low-density a-InGaZnO4 (ρ = 5.24 g/cm³), Zn atom (bonded to 5 O; to 4 O without the defect; 2.65 Å from the defect) at interstitial H (charge -1; as a hydroxyl; nearest metals Zn at 2.7 Å, In at 2.7 Å, Ga at 3.0 Å, Ga at 3.1 Å and In at 3.2 Å) / LAK on r2SCAN geometries (remark: such values missed their lab check; a learned potential made the glass; metals trap two of the electrons, and in HSE06 such forms are almost never as stable as charge +1; includes a lasting rearrangement of the glass) / quadrupole coupling C_Q of ⁶⁷Zn: 27.1 MHz